Calculated properties

the reaction Ta((CH3)3CN)(N(CH3)2)3(NH2)* → Ta((CH3)3CN)(N(CH3)2)2(NH2)* + N(CH3)2* on N-terminated ε-TaN(10-11)
functional: harmonic transition-state theory on RPBE//rev-vdW-DF2
log10 kf(200 °C) in s⁻¹: 5.1
log10 kf(300 °C) in s⁻¹: 6.3
log10 kf(400 °C) in s⁻¹: 7.1
log10 kb (s⁻¹ per site, unit coverages) at 300 °C: -1.6